HfTiTa2Pt2S12 (space group P1) by PET-OMat-S (machine-learned potential) (remark: doubtful: it includes the strain energy of another functional's geometry) → energy of mixing from HfTaPtS6 and TiTaPtS6 in the Cm structure -3.787 meV/atom